hybrid DFT (HSE06) predicts that a neutral Sn interstitial in BaPdSn [P213] (24-atom cell, from the pure elements) (remark: doubtful: it includes the strain energy of another functional's geometry) has a formation energy of 1.03 eV.

hybrid DFT (HSE06) predicts that the (100) Rh$_2$Ti$_2$La surface [I4/mmm] (6.4 Å thick film) has a calculated band gap of 0.00 eV.

DFT (r2SCAN) gives the (10-10) Fe$_6$SiGe$_2$ surface [P-62m] (11.2 Å thick film) a vacuum work function of 4.64 eV.

DFT (r2SCAN) gives the (11-20) ScYAsTe surface [R3m] (8.0 Å thick film) a vacuum work function of 3.44 eV.

SCAN predicts that the (100) SrLi$_2$AsH surface [Cmcm] (6.3 Å thick film) (remark: doubtful: it includes the strain energy of another functional's geometry) has a γ$_{surf}$ of 0.75 J m⁻².

DFT-PBEsol gives Bi substituting for Se (site 1 of 3) in CdHg4Se3Te2 [C2] (1 in 9) a calculated HOMO-LUMO gap of 0.000 eV.

DFT-PBEsol gives a neutral vacant Pt site (next to 6 Ag and 6 Pt) in Ag$_5$Pt$_7$ [C2/m] (36-atom simulation cell) a density of states within about 0.4 eV of the Fermi energy of 0.721 states/eV per atom.

DFT-PBEsol gives a neutral vacant N site (site 1 of 8) in AlScN$_2$ [Pm] (32-atom simulation cell) (remark: doubtful) a net spin magnetic moment per cell of 0.124 μB and a maximum spin magnetic moment on a single atom of 0.016 μB.